Computed values

Calculations on a free pair of neutral sodium and argon atoms (lowest electronic state found, classical scattering by the repulsive part of the potential, by centre-of-mass energy) with scalar-relativistic CCSD(T) (remark: not checked against measurements) yield an elastic momentum-transfer cross section Q$_{m}$ at 100 eV of 2.86 Å², an elastic momentum-transfer cross section Q$_{m}$ at 300 eV of 1.45 Å², an elastic momentum-transfer cross section Q$_{m}$ at 1000 eV of 0.670 Å² and an elastic momentum-transfer cross section Q$_{m}$ at 3000 eV of 0.268 Å².
Calculations on GB diffusion of Ni in the Σ5 (310)[001] symmetric tilt GB of fcc Al with DFT (PBEsol) (remark: the same calculation in r2SCAN missed its lab check) yield a Q ∥ [001] (incl. any defect formation) of 0.92 eV, a Q ∥ [1$\bar{3}$0] (incl. any defect formation) of 1.50 eV, a minimum activation energy over directions, referenced to bulk diffusion of -0.71 eV and an activation energy of the triple product sδD_gb minus that of bulk diffusion (easiest direction) of -1.66 eV.